Computed values

* AlB2-type yttrium diboride (P6/mmm, hexagonal): linear response in r²SCAN r2SCAN electron-phonon coupling strength 0.41